La3Y5Ge3Se5 (space group Cm); PBEsol; DOS near E<sub>F</sub> (about ±0.4 eV): 0.313 states/eV per atom; excess enthalpy over a mechanical mixture of R-3m La<sub>8</sub>Ge<sub>3</sub>Se<sub>5</sub> and R-3m Y<sub>8</sub>Ge<sub>3</sub>Se<sub>5</sub>: 37.03 meV/atom
BiCu<sub>2</sub>LaO<sub>2</sub>Te<sub>2</sub> (space group P4mm, no. 99), neutral Te-on-Cu antisite defect (TeCu), calculated in a cell of 32 atoms; PBEsol; DOS near E<sub>F</sub> (about ±0.4 eV): 0.064 states/eV per atom
Sn<sub>4</sub>Ru<sub>4</sub>Sr<sub>3</sub> (space group I-42m, no. 121), neutral vacancy on the Sn sublattice (VSn), calculated in a cell of 33 atoms; HSE06; DOS near E<sub>F</sub> (about ±0.4 eV): 0.508 states/eV per atom
MoNb<sub>5</sub>C<sub>3</sub>N<sub>3</sub> (space group P3m1, no. 156), neutral vacancy on the Nb sublattice (VNb) (site 1 of 5), calculated in a cell of 48 atoms; r2SCAN; DOS near E<sub>F</sub> (about ±0.4 eV): 0.330 states/eV per atom
Ti<sub>4</sub>Sb<sub>4</sub>TeSe<sub>3</sub> (space group C2, no. 5); PBEsol; DOS near E<sub>F</sub> (about ±0.4 eV): 0.332 states/eV per atom; excess enthalpy over a mechanical mixture of Immm TiSbTe and Immm TiSbSe: 12.31 meV/atom
yttrium nickelate (space group R-3c, no. 167), neutral vacancy on the Y sublattice (VY), calculated in a cell of 40 atoms; r2SCAN; DOS near E<sub>F</sub> (about ±0.4 eV): 0.196 states/eV per atom; total magnetization of the cell: 4.999 μ_B; maximum spin magnetic moment on a single atom: 0.906 μ_B
Sn<sub>3</sub>In<sub>3</sub>Y<sub>10</sub> (space group P-62m, no. 189), substitutional Zn on the Sn site (ZnSn), site fraction 1/6; r²SCAN+SOC; DOS near E<sub>F</sub> (about ±0.4 eV): 0.788 states/eV per atom
AgCuAl6 (space group Fm-3m), Co substituting for Cu, 1 in 4; HSE06; DOS near E<sub>F</sub> (about ±0.4 eV): 0.339 states/eV per atom
CuAl2-type In<sub>2</sub>Ag, substitutional Hg on the In site (HgIn), site fraction 1/16; r2SCAN; DOS near E<sub>F</sub> (about ±0.4 eV): 0.356 states/eV per atom
L12 Cu<sub>3</sub>Au; r²SCAN+SOC; DOS near E<sub>F</sub> (about ±0.4 eV): 0.284 states/eV per atom
NiCo<sub>5</sub>Se<sub>8</sub> (space group I-4m2, no. 119), neutral native Ni interstitial (Ni<sub>i</sub>), calculated in a cell of 28 atoms; HSE06 (remark: doubtful: the cells may be in different spin or electronic states, so their differences needn't come from the stated change); DOS near E<sub>F</sub> (about ±0.4 eV): 0.320 states/eV per atom
VZrS2Se2 (space group P-3m1); rev-vdW-DF2; DOS near E<sub>F</sub> (about ±0.4 eV): 0.468 states/eV per atom; spin polarisation near the Fermi level: 48.70 %; maximum spin magnetic moment on a single atom: 1.093 μ_B
MoCo5 (space group P-62m); r2SCAN (remark: doubtful); DOS near E<sub>F</sub> (about ±0.4 eV): 1.017 states/eV per atom; spin polarisation near the Fermi level: -35.28 %; maximum spin magnetic moment on a single atom: 1.605 μ_B
PtSr<sub>2</sub>NSb (space group P4/mmm, no. 123), substitutional Ca on the Sr site (CaSr), site fraction 1/12; r2SCAN; DOS near E<sub>F</sub> (about ±0.4 eV): 0.261 states/eV per atom
Y2Pd3ZnSi4 (space group P-4m2), Cu substituting for Pd (5-fold site), 1 in 12; r2SCAN; DOS near E<sub>F</sub> (about ±0.4 eV): 0.313 states/eV per atom
Au3Ag5In4 (space group P3m1); vdW-DF3-opt1; DOS near E<sub>F</sub> (about ±0.4 eV): 0.304 states/eV per atom
La<sub>8</sub>SiSb<sub>5</sub>Bi<sub>2</sub> (space group Fmmm, no. 69), intermediate defect pair; HSE06; DOS near E<sub>F</sub> (about ±0.4 eV): 0.333 states/eV per atom
NbMg<sub>2</sub>Ca<sub>3</sub>O<sub>6</sub> (space group C2, no. 5); LDA (VWN); DOS near E<sub>F</sub> (about ±0.4 eV): 0.445 states/eV per atom
Pd<sub>5</sub>Se<sub>2</sub> (space group P-1, no. 2), substitutional P on the Se site (PSe), site fraction 1/8; r²SCAN+SOC; DOS near E<sub>F</sub> (about ±0.4 eV): 0.554 states/eV per atom
Sn<sub>2</sub>IrRhCa (space group P4/nmm, no. 129); LAK; DOS near E<sub>F</sub> (about ±0.4 eV): 0.484 states/eV per atom
Mg9InGa2 (space group P4/mmm), Si substituting for Ga, 1 in 8; r2SCAN; DOS near E<sub>F</sub> (about ±0.4 eV): 0.371 states/eV per atom
Zr3Ag (space group Pm-3n), Pd substituting for Ag, 25% Pd; MS2; DOS near E<sub>F</sub> (about ±0.4 eV): 1.140 states/eV per atom
ordered TiTa<sub>2.5</sub>Nb<sub>0.5</sub> (space group I4/mmm, no. 139), neutral vacancy on the Ta sublattice (VTa) (next to 8 Ta), calculated in a cell of 32 atoms; HISS; DOS near E<sub>F</sub> (about ±0.4 eV): 1.091 states/eV per atom
Ag5Cu6Al (space group Cm); PBEsol (remark: doubtful); DOS near E<sub>F</sub> (about ±0.4 eV): 0.281 states/eV per atom
Au<sub>3</sub>BaGe (space group P4/nmm, no. 129); vdW-DF3-opt2; DOS near E<sub>F</sub> (about ±0.4 eV): 0.369 states/eV per atom
CuGe<sub>4</sub> (space group P3<sub>1</sub>21, no. 152); r²SCAN+rVV10; DOS near E<sub>F</sub> (about ±0.4 eV): 0.389 states/eV per atom
IrLa<sub>2</sub>Ge<sub>3</sub> (space group Fmmm, no. 69), substitutional Mn on the Ir site (MnIr), site fraction 1/4; r2SCAN; DOS near E<sub>F</sub> (about ±0.4 eV): 0.460 states/eV per atom; spin polarisation near the Fermi level: -11.87 %; total magnetization of the cell: 2.862 μ_B; maximum spin magnetic moment on a single atom: 3.615 μ_B
InCu3O2 (space group Ibam); HSE06; DOS near E<sub>F</sub> (about ±0.4 eV): 0.052 states/eV per atom; VRH shear modulus G: 9.30 GPa; Young's modulus (Voigt–Reuss–Hill average): 26.92 GPa; Hill-averaged Poisson ratio: 0.447
D1a Ni<sub>4</sub>W; HSE06; DOS near E<sub>F</sub> (about ±0.4 eV): 0.527 states/eV per atom
MoRh2 (space group Pnma), Fe substituting for Rh (site 1 of 2), 1 in 16; HSEsol; DOS near E<sub>F</sub> (about ±0.4 eV): 0.413 states/eV per atom
AlY<sub>3</sub>O (space group Pm-3m, no. 221), substitutional La on the Y site (LaY), site fraction 1/24; HSE06; DOS near E<sub>F</sub> (about ±0.4 eV): 0.500 states/eV per atom
Au<sub>3</sub>BaSi (space group P2<sub>1</sub>/m, no. 11), substitutional Pb on the Si site (PbSi), site fraction 1/6; HSE06; DOS near E<sub>F</sub> (about ±0.4 eV): 0.306 states/eV per atom